[DFT (r2SCAN)] MoO6Tm2 (C2/c, #15): distance to the next valence band = 0.32 eV
[r2SCAN+rVV10] PaPb2Rb3S6 (C2/m, #12): distance to the next valence band = 0.55 eV
[DFT (r2SCAN)] ZnSnP2O7 (P-1): distance to the next valence band = 0.28 eV
[r2SCAN+rVV10] C15H11NO3 (P-1): distance to the next valence band = 0.06 eV
[DFT (r2SCAN)] OSY (Cmce, #64): distance to the next valence band = 1.68 eV
[DFT (r2SCAN)] BaCuH3 (Cmc21): distance to the next valence band = 0.15 eV
[DFT (r2SCAN)] lithium zinc germanate (Li2ZnGeO4) (Pc, #7): distance to the next valence band = 0.01 eV
[r2SCAN+rVV10] Ba2NPZn (P2_1/m, #11): distance to the next valence band = 0.43 eV
[r2SCAN+rVV10] C6H10Ba2O12S2 (P2_1/m, #11): distance to the next valence band = 0.00 eV
[r2SCAN+rVV10] Br2Cl6Hf (C2/c, #15): distance to the next valence band = 0.21 eV
[r2SCAN+rVV10] Cs3Dy2Te6Y (C2/m, #12): distance to the next valence band = 0.00 eV
[r2SCAN+rVV10] ErS6Y3 (R-3, #148): distance to the next valence band = 0.00 eV